Simulation summary

crystal  symmetry  functional  remark  highest-frequency Γ mode without LO–TO splitting [1/cm]
Si₅C₃Ge₂  Imm2, no. 44  PET-MAD-S 1.6 (machine-learned potential)  without LO-TO splitting  888